Computed values

Within PBEsol, TaNi3Al2 (space group P4/mmm) is found to have an atomic volume of 12.4 A^3/atom.